DFT (r2SCAN) run on CoMnYC2 [I-4m2] finished: mean Bader charge (Y) = 1.73 e, mean Bader charge (Mn) = 0.75 e, mean Bader charge (Co) = 0.27 e, mean Bader charge (C) = -1.37 e
DFT (r2SCAN) run on MoNb4Ta2 [P-1] finished: elastic constant (C45) = -9.1 GPa, elastic constant (C46) = -12.4 GPa, elastic constant (C56) = 0.8 GPa
DFT (r2SCAN) run on InIr4Sb12 [Im-3] finished: interband ε2 (0.5 eV) = 14, interband ε2 (0.75 eV) = 12, interband ε2 (1 eV) = 4.6, interband ε2 (1.25 eV) = 5.5, interband ε2 (1.5 eV) = 9.5, interband ε2 (2 eV) = 18
r2SCAN+U run on Co3La2SrO9 [C2/c] finished: resistivity times mean free path along worst axis = 483 ×10⁻¹⁶ Ω m², spin polarisation of current = 100 %